{"compound": "triclinic hafnium tantalum niobium carbide Hf3Ta2NbC6", "space_group": "No. 2", "system": "neutral carbon vacancy defect (next to 3 Hf, 2 Nb and 1 Ta), simulation box of 24 atoms", "method": "OFR2", "average DOS within approximately ±0.4 eV of the Fermi level [states/eV per atom]": 0.301}
{"compound": "L21 MnCo2Al", "system": "gold at the cobalt position, 1 of 16 replaced", "method": "DFT-PBEsol", "average DOS within approximately ±0.4 eV of the Fermi level [states/eV per atom]": 0.556, "spin polarisation of the electronic states near the Fermi level [%]": 66.01, "cell spin magnetic moment [μ_B]": 34.02, "largest atomic spin magnetic moment [μ_B]": 2.726}